DFT results

Ir3PtNi4Si8 [Pm], neutral Ir vacancy (next to 4 Ir and 6 Si), 32-atom cell
functional: mBEEF
electronic DOS in a window of about ±0.4 eV centered on the Fermi energy: 0.263 states/eV per atom